First-principles data

| formula | space group | system | theory | result |
|---|---|---|---|---|
| (010)-oriented ordered GaP0.8Sb0.2 surface | Cm, no. 8 | 3.9 Å slab | DFT (PBEsol) | calculated energy gap 1.6 eV |
| HfTiS2Se2 | P3m1, no. 156 | - | r2SCAN+D3(BJ) | unit-cell edge length a 3.591 Å; lattice constant c 23.83 Å |
| Ru7Co | P-6m2, no. 187 | Fe substitutional on Ru (site 4 of 4), x_Fe = 3.57% | hybrid DFT (HSE06) | density of states N(E) averaged over approximately EF ± 0.4 eV 0.641 states/eV per atom; DOS spin polarization near EF 0.94 %; total magnetization of the cell 10.56 Bohr magnetons; largest local spin magnetic moment μ_spin 3.389 Bohr magnetons |
| Y4Au5In | P4/mmm, no. 123 | - | HSE03 | density of states N(E) averaged over approximately EF ± 0.2 eV 0.514 states/eV per atom |
| TeSO4 | Ima2, no. 46 | - | DFT (PBEsol) | harmonic average of the effective mass of holes over crystal directions 2.623 m₀ |
| Ba2InTaO6 | Fm-3m | - | vdW-DF3-opt2 | calculated widest band gap in the vicinity of the Fermi level 4.275 eV; calculated occupied-unoccupied gap 4.275 eV |
| LiTaF6 | R-3 | Pb substituting for Li, 1 in 4 | AM05 | total magnetization of the cell 1 Bohr magnetons; largest local spin magnetic moment μ_spin 0.253 Bohr magnetons |
| LaAl3Si | I4mm, no. 107 | - | hybrid DFT (HSE06) | density of states N(E) averaged over approximately EF ± 0.4 eV 0.354 states/eV per atom |